First-principles data

non-crystalline LaAlO3, reaction La-O + CH3OH → La-OCH3 + H-O of one molecule with one La-O bond, mean value for 3 representative bonds | PBE0-D3(BJ) on r2SCAN+rVV10 geometries (remark: the same calculation in r2SCAN+rVV10 missed its lab check on reaction energies; a learned potential made the glass; the search is unsure in glasses with a metal; many such bonds gave no path; at some sites the attacked bond doesn't fully break; at some sites it includes a lasting rearrangement of the glass) | ΔE_rxn (vs. free molecule + empty glass, negative = favourable) 1.54 eV
Mn replacing Si at the (131) twin boundary of C54-type TiSi2, solute density 2.74 per nm², axis labels chosen so that a < b < c | PBEsol + Landauer transport (remark: the same calculation in r2SCAN missed its lab check on pure metals' clean boundaries; what a magnetic solute adds depends strongly on the functional; may not be converged) | impurity-induced excess boundary resistance (resistance × area) 0.11 fΩ m² | RA 2.03 fΩ m² | mean electron reflectivity 55.9 % | specific Landauer conductance (per unit area) 0.2750 ×10¹⁵ S/m²
amorphous In-Zn oxide (In:Zn = 1:2), O atom (bonded to 1 In and 3 Zn; 3.40 Å from the defect) at an O vacancy with one H 2.6 Å away (charge -1; as H on metal; the missing O was bonded to 2 In and 1 Zn; the metals nearest to the vacant site are Zn at 1.7 Å, In at 1.7 Å, In at 1.9 Å, In at 3.2 Å and Zn at 3.7 Å) | HSE06 on r2SCAN geometries (remark: such values missed their lab check; a learned potential made the glass; metals trap two of the electrons, and in HSE06 such forms are almost never as stable as charge +1; the sign means little, as η is near 1) | ¹⁷O QCC (C_Q) 2.72 MHz
splitting of adsorbed Si2H6 into adsorbed SiH3SiH2 and one hydrogen adatom on the silicon-terminated (210) face of TiSi (axis lengths b < c < a) | r2SCAN+rVV10//rev-vdW-DF2 (remark: the same calculation in rev-vdW-DF2 missed its lab check; the barrier may be far too high, as the path may not begin at the reactant's lowest pose; no saddle, as the path falls straight to the products) | E_max(proposed path) − E(gas-phase reactant) -1.65 eV